Simulation summary

[B3LYP-D4/C-PCM with no outer waters] aqueous [Ni(OH)2(H2O)4] complex, octahedral, S = 1: min. bond length (Ni-OH) = 1.985 Å, max. nickel–hydroxide bond length r(Ni–OH) = 2.024 Å, shortest Ni–Ow bond distance = 2.140 Å, length of the longest nickel–water bond = 2.231 Å